Simulation summary

N12 predicts that the (11-20) surface plane of MgLaNi2P2 in P-3m1 (film 7.9 angstroms in thickness) has a calculated electronic band gap of 0.0 eV.
MACE-MPA-0 (machine-learned potential) gives Fe substituting for Ge in inverse Heusler Mn2CoGe in F-43m (1 in 8) a ΔE_sub of 1.0 eV.
BEEF-vdW predicts that K replacing Sr in Sr2RuZnO6 in C2/m (1-in-8 replacement) (remark: doubtful: it includes the strain energy of another functional's geometry) has a ΔE_sub of 3.9 eV.
PET-OMat-S (machine-learned potential) predicts that CoRu3Cu2Al6 in I4mm has a polycrystalline shear modulus in the Voigt-Reuss-Hill approximation of 90.04 GPa, a Young's modulus E in the Hill approximation of 227.8 GPa, a highest zone-center phonon frequency of the computed cell of 388.9 cm-1, a mixing enthalpy with respect to P4/mmm Ru2CuAl3 and P4/mmm Co2CuAl3 of 5.525 meV atom⁻¹, a ν (Hill average) of 0.265 and a longitudinal wave velocity of the polycrystalline aggregate of 6.416 km/s.
LDA gives the (100) surface plane of In2GaP2As in I-4m2 (film 4.1 angstroms in thickness) a calculated Eg (direct) of 1.238 eV.
HSE06 gives a neutral vacancy on the Ga sublattice in Zr2Ga in P63/mmc (periodic cell with 36 atoms) a density of states N(E) averaged over approximately EF ± 0.4 eV of 0.761 states/eV per atom.
r2SCAN gives Rh replacing Al in Ti2AlN MAX phase (12.5% Rh substitution) a cell parameter a of 2.972 Å, a c-axis length of 13.60 Å, an average bond length at the dopant site (12 nearest neighbors) of 2.890 Å and a ΔV/V (per-atom volumes) of -0.454 %.
r2SCAN gives a neutral vacancy on the Al sublattice in Ca5Mg4Al in P4/mmm (relative to the pure elements, supercell of 40 atoms) a ΔEf of 0.7 eV.
PBEsol predicts that Zn substituting for Cu in Zr3NiCu2Al3 in P31m (1 in 6) has a ΔE_sub of -0.1 eV.
PET-MAD-S 1.6 (machine-learned potential) predicts that Sc4AgAuHgAl in C2/m has a polycrystalline shear modulus in the Voigt-Reuss-Hill approximation of 35.38 GPa, a Young's modulus E in the Hill approximation of 92.91 GPa, a highest zone-center phonon frequency of the computed cell of 285.1 cm-1, a mixing enthalpy with respect to R-3m Sc4Ag2HgAl and R-3m Sc4Au2HgAl of -2.060 meV atom⁻¹, a ν (Hill average) of 0.313 and a longitudinal wave velocity of the polycrystalline aggregate of 4.213 km/s.
PBEsol predicts that Sn replacing In in Li2InGaS4 in I-4 (1-in-4 replacement) (remark: doubtful) has a total spin magnetic moment of the cell of 0.109 Bohr magnetons and a highest spin magnetic moment among all atomic sites of 0.021 Bohr magnetons.
HSE06 gives the (010) surface plane of In2ZrF6 in C2/m (film 3.9 angstroms in thickness) an IP of 7.6 eV.